First-principles data

| Formula | Space group | Method | N(E) within ~0.2 eV of E$_{F}$ [states/eV per atom] | Polycrystalline shear modulus in the Voigt-Reuss-Hill approximation [GPa] | E$_{VRH}$ [GPa] | Elastic constant C$_{11}$ [GPa] | Elastic constant C$_{12}$ [GPa] | Elastic constant C$_{44}$ [GPa] |
|---|---|---|---|---|---|---|---|---|
| ScHfMo$_{4}$ | F$\bar{4}$3m | optB88-vdW | 0.771 | 56.82 | 154.5 | 241.6 | 154.8 | 68.07 |